At the HSE06-D3(BJ)//r2SCAN+rVV10 level, the reaction AlCl2* + F* + SiCl4(g) → AlCl3* + SiFCl3(g) at the added Al atom (originally bonded to 5 F) on α-AlF3(01-12) with a single AlF3 ad-unit (1.92 nm² cell) (remark: not checked against measurements; a state may be metastable) shows a reaction energy of the ligand's uptake of -0.07 eV. According to ωB97M-V//r2SCAN+rVV10, the reaction Hf(hfac)2* + F* + Hhfac(g) → Hf(hfac)3* + HF(g) at a top Hf atom (originally bonded to 5 F and 1 O) on amorphous HfO2 with 6.7 F per nm² (1.19 nm² cell) (remark: not checked against measurements; a state may be metastable; crowded by its periodic images; one patch of a glass that a learned potential made; the surface is metastable, as it has a lower form) has a reaction energy of the ligand's uptake of -0.03 eV. At the ωB97M-V//r2SCAN+rVV10 level, the reaction Al* + F* + CH3OH(g) → Al(OCH3)* + HF(g) at a top Al atom (originally bonded to 3 O and 3 F) on F-terminated α-Al2O3(0001) (15.3 F/nm²) (1.37 nm² cell) (remark: not checked against measurements) shows a reaction energy of the ligand's uptake of 0.08 eV. At the HSE06-D3(BJ)//r2SCAN+rVV10 level, the reaction Zn* + CH3COOH(g) → Zn(CH3COO)* + H* (on O) at a top Zn atom (originally bonded to 3 O) on clean (10-10)-oriented slab of wurtzite ZnO (1.34 nm² cell) (remark: not checked against measurements) shows a reaction energy of the ligand's uptake of -2.33 eV. At the RPBE//r2SCAN+rVV10 level, the reaction HfBr* + F* + HBr(g) → HfBr2* + HF(g) at a top Hf atom (originally bonded to 6 F) on glassy HfF4 (1.39 nm² cell) (remark: not checked against measurements; one site of one small amorphous model) shows a reaction energy of the ligand's uptake of 0.50 eV. According to ωB97M-V//r2SCAN+rVV10, the reaction HfI2* + F* + SiI4(g) → HfI3* + SiFI3(g) at a top Hf atom (originally bonded to 6 F) on (100)-oriented HfF4 surface (1.52 nm² cell) (remark: not checked against measurements; a state may be metastable) has a reaction energy of the ligand's uptake of 0.37 eV. According to RPBE//r2SCAN+rVV10, the reaction Zn(C2H5)* + F* + C2H6(g) → Zn(C2H5)2* + HF(g) at a top Zn atom (originally bonded to 5 F) on (110)-oriented ZnF2 surface (1.65 nm² cell) (remark: not checked against measurements; a state may be metastable) has a reaction energy of the ligand's uptake of 2.00 eV. According to ωB97M-V//r2SCAN+rVV10, the reaction Ga(CH3)* + F* + CH4(g) → Ga(CH3)2* + HF(g) at a top Ga atom (originally bonded to 6 F) on GaF3(01-12) surface at a six-coordinate site (2.01 nm² cell) (remark: not checked against measurements; a state may be metastable) has a reaction energy of the ligand's uptake of 1.82 eV. At the rev-vdW-DF2//r2SCAN+rVV10 level, the reaction In* + H(Me2amd)(g) → In(Me2amd)* + H* (on O) (Me2amd = N,N'-dimethylacetamidinate) at a top In atom (originally bonded to 5 O) on pristine bixbyite In2O3(111) surface (1.78 nm² cell) (remark: not checked against measurements) shows a reaction energy of the ligand's uptake of -1.44 eV. According to RPBE//r2SCAN+rVV10, the reaction Zr* + F* + Ga(NMe2)3(g) → Zr(NMe2)* + GaF(NMe2)2(g) at a top Zr atom (originally bonded to 6 F) on β-ZrF4(100) (1.54 nm² cell) (remark: not checked against measurements) has a reaction energy of the ligand's uptake of 0.21 eV. According to rev-vdW-DF2//r2SCAN+rVV10, the reaction Al* + PMe3(g) → Al(PMe3)* at a top Al atom (originally bonded to 4 F and 2 O) on glassy AlOF (in a rebuilt form of the surface, 1.39 nm² cell) (remark: not checked against measurements; a state may be metastable; one site of one small amorphous model) has a reaction energy of the ligand's uptake of -0.84 eV. At the HSE06-D3(BJ)//r2SCAN+rVV10 level, the reaction Hf(OCH3)* + CH3OH(g) → Hf(OCH3)2* + H* (on O) at a top Hf atom (originally bonded to 6 O) on bare monoclinic HfO2(-111) (1.31 nm² cell) (remark: not checked against measurements) shows a reaction energy of the ligand's uptake of -1.57 eV.